{"formula": "CsRbNi9In11", "sg": "R3m", "xc": "r2SCAN+rVV10", "bulk modulus [GPa]": 41}
{"formula": "half-Heusler MgCuBi", "xc": "r²SCAN", "bulk modulus [GPa]": 64}